Task: estimate the r2SCAN meta-GGA result for Fe5Co3 [Im-3m].
Answer: shear modulus G 122 GPa and modulus of elasticity in tension 306 GPa

Task: estimate the r2SCAN meta-GGA result for GeVO4 [No. 65].
Answer: shear modulus G 146 GPa and modulus of elasticity in tension 368 GPa

Task: estimate the r²SCAN+rVV10 result for Mg2RhCuSb2 [No. 122].
Answer: shear modulus G 41 GPa and modulus of elasticity in tension 108 GPa

Q: What does r2SCAN meta-GGA give for Hf9AlSi4 [No. 140]?
A: The shear modulus G is 91 GPa and the modulus of elasticity in tension is 225 GPa.

Task: estimate the r2SCAN meta-GGA result for BeAl2SiO6 [No. 53].
Answer: shear modulus G 148 GPa and modulus of elasticity in tension 363 GPa

Task: estimate the r2SCAN meta-GGA result for KZr3O2N2 [No. 166].
Answer: shear modulus G 90 GPa

Task: estimate the r2SCAN meta-GGA result for CsBe2ScAl6V2O18 [R-3m].
Answer: shear modulus G 49 GPa and modulus of elasticity in tension 116 GPa

Q: What does r2SCAN meta-GGA give for Ca2LuSbO6 [P21/c]?
A: The shear modulus G is 88 GPa and the modulus of elasticity in tension is 222 GPa.

Task: estimate the r2SCAN meta-GGA result for Co2MoAl [No. 225].
Answer: shear modulus G 102 GPa and modulus of elasticity in tension 265 GPa

Q: What does r²SCAN+rVV10 give for BiSiS3 [No. 148]?
A: The shear modulus G is 15 GPa and the modulus of elasticity in tension is 38 GPa.

Task: estimate the r2SCAN meta-GGA result for Sr2Zn2SnSi [Pmmn].
Answer: shear modulus G 37 GPa and modulus of elasticity in tension 89 GPa

Task: estimate the r²SCAN+rVV10 result for Cs4RbBiNbO3 [Pca21].
Answer: shear modulus G 4 GPa and modulus of elasticity in tension 11 GPa